DFT results

compound & symmetry & functional & bulk modulus B0 [GPa] \\
\hline
CoPdNi4 & P4mm, No. 99 & r2SCAN meta-GGA & 209 \\